Computed values

We ran one-shot HSE06 on r2SCAN+rVV10 orbitals and geometries on a freestanding (110)-oriented tetragonal HfO₂ (P42/nmc) thin film with a thickness of 8 cation layers (indexed to lattice parameters 3.6, 3.6 and 5.2 Å, clean slab with relaxed in-plane lattice vectors, areas of the bulk-truncated slab) (remark: not checked against measurements; the k-mesh can miss a band edge) and found that its electron affinity (from the bulk band edge, mean of both faces) is 2.74 eV.

We ran ωB97M-V//ωB97X-D3(BJ) on the gas-phase dissociation Mo(EtCp)(CO)2⁺ (rearranged) → Mo(CO)2⁺ + EtCp (remark: not checked against measurements; a ground state's spin is unsure) and found that its dissociation energy at 0 K is 4.55 eV.

We ran CCSD(T)//PBE0-D3(BJ) on the gas-phase reaction Cr(CO)5(NH3) → Cr(CO)4(NH3) + CO (remark: the program warned about an electronic state) and found that its bond dissociation enthalpy at 298 K is 147.1 kJ/mol.

When O-site vacancy in 1:2 In:Ga amorphous oxide (cation atomic ratio) (site average) is calculated with HSE06 (remark: a learned potential made the glass; not checked against measurements; the RPA puts such levels lower in energy; some of its traps are shallow in r2SCAN, and may ionise in a larger cell), the transition level below conduction band (+2/0) is 0.06 eV, the transition level below conduction band (+2/0, after any downhill hop at each charge) is -0.10 eV and the transition level below conduction band (+2/0, with both charges kept at one site) is 0.23 eV.

When Zn-doped InAs (F-43m, 2.8×10²⁰ cm⁻³, 1.56% of In sites substituted) (non-SOC calculation, ordered array of charge-neutral dopants, undoped r2SCAN+rVV10 cell parameters) is calculated with TASK on r2SCAN geometries (remark: not checked against measurements), the Fermi level below the valence band edge (undoped host with as many holes in jellium) is 0.119 eV.

When an O atom (bonded to 1 Ga and 3 Zn; 2.67 Å from the defect) at an O vacancy holding one H (charge -1; as H on metal; the missing O was bonded to 1 Ga and 2 Zn; nearest metals Ga at 1.5 Å, Zn at 1.7 Å, Zn at 1.8 Å, Zn at 2.7 Å and Ga at 3.3 Å) in amorphous In-Ga-Zn-O (In:Ga:Zn = 1:3:6) is calculated with LAK on r2SCAN geometries (remark: such values missed their lab check; a learned potential made the glass; metals trap two of the electrons, and in HSE06 such forms are almost never as stable as charge +1), the quadrupole coupling C_Q of ¹⁷O is 3.28 MHz.

When the reaction [C2H5O]* + Hf(NMe2)4 → NMe2* + [C2H5O]Hf(NMe2)3 (Hf(NMe2)4 = tetrakis(dimethylamido)hafnium) at a full inhibitor layer of ethanol (bound by EtOH + OH* → C2H5O* + H2O; 4.5 per nm²) on hydroxylated monoclinic ZrO₂(1̄11) with 4.5 bridging OH nm⁻² (1.33 nm² surface unit cell) is calculated with ωB97M-V//r2SCAN+rVV10 (remark: not checked against measurements; from a constrained structure, not a true saddle), the transition-state energy (relative to the separated reactants) is 0.38 eV and the activation barrier (from the adsorbed state) is 1.13 eV.

When BMe3 adsorbed on bare Ir(111) (adsorbed without dissociation, 0.98/nm²) is calculated with r2SCAN+rVV10 (remark: at best metastable, as a reacted form is lower in r2SCAN+rVV10), the deformation energy of the surface is 0.28 eV, the deformation energy of the adsorbate is 1.39 eV, the interaction energy of the deformed adsorbate and surface is -2.27 eV and the nonlocal dispersion term of the adsorption energy is -0.64 eV.

When the reaction Ru(EtCp)* → Ru* + (EtCp)* on Ru/Si-terminated CsCl-type RuSi(110) is calculated with rev-vdW-DF2 (remark: this method missed its lab check), the activation barrier from the adsorbed reactant is 2.31 eV.

We ran rev-vdW-DF2//r2SCAN+rVV10 on the etch step (*Si)2(*SiF)SiF + HF(g) → (*Si)2SiF2 + *SiHF (HF breaking the Si-Si dimer bond; doped with As; As in place of a subsurface Si, two bonds from the site) on (2×1) Si(100) with one fluorine atom chemisorbed on each atom of the surface dimers (1.18 nm² supercell) (remark: not checked against measurements; a state is metallic, and so sensitive to the k-mesh) and found that its adsorption energy before reaction (negative if bound) is -0.36 eV.

When N on O's site next to a vacancy of O in HfZrO4 (Pc) (polar orthorhombic phase, Hf and Zr in alternate (001) planes, charge 0, spin 1/2, on the O site with 1 Hf and 2 Zr at a mean 2.11 Å and the O site with 2 Hf and 2 Zr at a mean 2.19 Å, about C1 symmetry, nucleus: O with 2 Hf at 2.04 to 2.13 Å and 1 Zr at 2.16 Å, 3.19 Å from the atom with the most spin) is calculated with PBEsol on HSE06 geometries, the isotropic ¹⁷O hyperfine coupling a is -10.7 MHz, the axial ¹⁷O hyperfine coupling b (A∥ = a + 2b) is -3.48 MHz, the quadrupole coupling eQVzz/h of ¹⁷O is 1.15 MHz and the net spin on the atom (in its Voronoi cell) is 0.047 electrons.

We ran optB88-vdW//rev-vdW-DF2 on SiHCH₂CHCH₂* → CH₂CHCH₂* + SiH* over the Si-terminated (011) facet of RhSi (MnP-type structure, b < a < c) (remark: the same calculation in rev-vdW-DF2 missed its lab check) and found that its activation barrier from the adsorbed reactant is 0.46 eV.

When an O atom (bonded to 1 In, 1 Ga and 2 Zn; 2.54 Å from the defect) at interstitial H (charge -1; as H on metal; nearest metals Ga at 1.8 Å, In at 1.9 Å, Ga at 2.7 Å, Zn at 3.0 Å and In at 3.1 Å) in amorphous InGaZnO₄ is calculated with LAK on r2SCAN geometries (remark: such values missed their lab check; a learned potential made the glass; usually not the lowest form at this charge), the quadrupole coupling C_Q of ¹⁷O is -2.28 MHz.

We ran RPBE//rev-vdW-DF2 on the elementary step SiH₃Cl* → SiH₂Cl* + H* at the Ni/Si-terminated (111) surface of NiSi (remark: not checked against measurements) and found that its reaction energy (each species adsorbed separately) is -1.21 eV.

We ran r2SCAN+rVV10 on a metal-ferroelectric-metal stack of (111)-oriented Pca2_1 Hf₀.₅Zr₀.₅O₂ and Al(111) electrodes at zero bias (6 cation planes thick, ordered alloy, fcc Al strained to fit the film, abrupt single-domain model, polarization counted from cubic fluorite, at the interface that the polarization points away from) (remark: not checked against measurements) and found that its areal density of contacts from the film's O to the electrode's Al is 6.6 per nm², its shortest length of contacts from the film's O to the electrode's Al is 1.81 Å, its mean length of contacts from the film's O to the electrode's Al is 1.85 Å, its areal density of contacts from the film's Hf to the electrode's Al is 11.0 per nm², its shortest length of contacts from the film's Hf to the electrode's Al is 3.32 Å and its mean length of contacts from the film's Hf to the electrode's Al is 3.40 Å.

We ran r2SCAN+rVV10 on the etch step (*Si)SiF3 → *SiF + SiF2(g) (SiF2 leaving; once the site has reacted with 2 F2) on Si₀.₅Ge₀.₅(100)(2×1) with two F per dimer (one on each atom) (at the Si that starts bonded to F at 1.56, F at 1.58, F at 1.59 and Si at 2.34 Å, whose 1.59 Å bond breaks, whose 2.34 Å bond breaks, 1.22 nm² cell) (remark: its k-points omit Γ, so the gap may be too wide; one random arrangement of the alloy) and found that its highest occupied level of the slab (before the step, relative to vacuum) is -7.15 eV and its lowest unoccupied level of the slab (before the step, relative to vacuum) is -5.51 eV.

We ran PBEsol on HSE06 geometries on the mean line of the regular Si atoms inside the amorphous SiO2 on the channel's lower face in a stack of Hf₀.₅Zr₀.₅O₂/SiO₂/Si(001) (remark: one small model of the interface; the frozen core made Si's shifts 12% too large in test molecules) and found that its standard deviation over atoms of the initial-state Si 2p shift is 0.53 eV.

We ran ωB97M-V/SMD//B3LYP-D4 on aqueous Sn-O scission with the HF/H₃O⁺ pair as the etchant (Sn(OH)₂F-OSn(OH)₃ cluster for SnO₂) (3 additional explicit water molecules, 1 M preassociated etchant, incoming ligand binds to the metal first) (remark: this method missed its lab check; the change with temperature is unreliable; the metal has fewer neighbors than in many solids, so may react far more easily than its film; the metal may hold too few waters; ωB97M-V's barriers on metals are below measured ones; forms with a further bridge, which can be much lower, were left out) and found that its Gibbs energy barrier at 80 °C (largest rise from the reactants or any minimum reached first) is 66.2 kJ/mol and its log10 of the Eyring rate per bond in s⁻¹ (80 °C, 1 mol/L of preassociated etchant) is 3.1.

When a nitrogen self-interstitial in w-AlN (charge 0, spin 1/2, about Cs symmetry, nucleus: N with 4 Al at 1.85 to 1.92 Å, 3.72 Å from the atom with the most spin, mean of 2 alike) is calculated with HSE06, the net p spin on the atom (in its PAW sphere) is 0.013 electrons.

We ran ωB97X-D3(BJ) on gaseous GeH3(tBu) (name: (tert-butyl)germane) and found that its Hirshfeld charge on the Ge atom is 0.26 e, its Hirshfeld charge on each lone H on the central Ge is -0.07 e and its Hirshfeld charge on the tert-butyl ligand is -0.05 e.

We ran ωB97X-D3(BJ) on gaseous AlHCl (name: chlorohydridoaluminium) and found that its Hirshfeld charge on the Al atom is 0.37 e, its Hirshfeld charge on the H atom is -0.14 e, its Hirshfeld charge on the Cl atom is -0.23 e, its Hirshfeld spin population on the Al atom is 0.79, its Hirshfeld spin population on the H atom is 0.13 and its Hirshfeld spin population on the Cl atom is 0.08.

We ran PBEsol ΔSCF on r2SCAN+rVV10 geometries on a C atom (bonded to 3 H and C; 2.5 Å above the adsorbate-free surface's top heavy atom; one of 2 alike) of intact adsorbed AlEt3 on Mo(110), with half a layer of O in threefold hollows (2×1) (coverage 0.89 per nm²) (remark: its lab check passed, but had no case like this; at best metastable, as a reacted form is lower) and found that its core-level C 1s binding energy (from the Fermi level, calibrated to one measured line) is 284.24 eV.

When the gas-phase ion-pair formation e⁻ + YCl2(OMe) → YCl(OMe)⁺ + Cl⁻ + e⁻ is calculated with CCSD(T)//ωB97X-D3(BJ) (remark: not checked against measurements), the thermochemical threshold energy at 0 K is 7.79 eV.

We ran HSE06 + transition-state theory with a kT/h prefactor on a Ge dangling bond (backed by three Ge) near the interface of GeO2 on Ge(001) (model 2) (2.3 Å into the Ge from interface 1, total charge 0, reaction: Ge• + H2 → Ge-H + H) (remark: one path at one site in one model; the released atom ends up bonded, not free; not checked against measurements) and found that its log10 of the zero-point-corrected forward rate per second (at 125 °C) is 0.3 and its log10 of the zero-point-corrected forward rate per second (at 400 °C) is 5.7.